## InAu$_8$ (C2/m)
r²SCAN results
density of states within about 0.4 eV of the Fermi level: 0.281 states/eV per atom

## Sc2ZrGaN (P4/mmm), neutral N interstitial, 40-atom cell
r²SCAN results
density of states within about 0.4 eV of the Fermi level: 0.471 states/eV per atom

## Ag$_2$Ti (P6/mmm), In$_{Ag}$ center, 1 of 18 replaced
vdW-DF2 results
density of states within about 0.4 eV of the Fermi level: 0.784 states/eV per atom

## Zr$_8$C$_4$N$_3$O (R$\bar{3}$m)
MVS results
density of states within about 0.4 eV of the Fermi level: 0.252 states/eV per atom